YMn6Sn6 (P6/mmm, hexagonal) by r²SCAN → plasma frequency 3.73 eV, rms Fermi velocity 4.09 ×10⁵ m/s, resistivity times mean free path 17.3 ×10⁻¹⁶ Ω m², lowest plasma frequency 3.30 eV, highest plasma frequency 3.93 eV, resistivity times mean free path along best axis 15.0 ×10⁻¹⁶ Ω m²
Sr2ScAlO5 (Cmc2_1, orthorhombic) by r²SCAN → hole mass (along c) 1.9 m_e, hole mass (along a) 5.1 m_e, hole mass (along b) 7.7 m_e
Li2CaMg10 (Fmmm, orthorhombic) by r²SCAN → mean Bader basin volume (Li) 4.1 Å³, mean Bader basin volume (Ca) 17.9 Å³, mean Bader basin volume (Mg) 24.0 Å³
KNa2CoO4 (I-42m, tetragonal) by r2SCAN+U → mean Bader basin volume (K) 18.7 Å³, mean Bader basin volume (Na) 9.0 Å³, mean Bader basin volume (Co) 8.7 Å³, mean Bader basin volume (O) 17.8 Å³
Ba3Pd2Au4 (C2/m, monoclinic) by r²SCAN → shear modulus 18.3 GPa, Young's modulus 49.3 GPa, Poisson ratio 0.35, density 9.43 g/cm³, hydrostatic bulk modulus 49.9 GPa, universal anisotropy index 0.56
ZrAgAu (P-6m2, hexagonal) by r²SCAN → colour CIELAB (L*) 83, colour CIELAB (a*) -1, colour CIELAB (b*) 1, colour CIELAB (C*) 1
BaSnGe (P6_3/mmc, hexagonal) by r²SCAN → resistivity times mean free path along worst axis 207 ×10⁻¹⁶ Ω m²
BiNiO3 (R3, rhombohedral) by r2SCAN+U → effective density of valence states at 300 K 2.9e+20 per cm³, distance to the next valence band of its spin 0.66 eV, distance to the valence top of the other spin 0.12 eV